[GaCl5]²⁻(aq) (trigonal bipyramidal, singlet) was studied in B3LYP-D4/C-PCM with no outer waters, where its ZPE equals 13.0 kJ mol⁻¹, its ν_sym(Ga–ligand) in the harmonic approximation equals 284 cm⁻¹ and its Ga coordination number equals 5.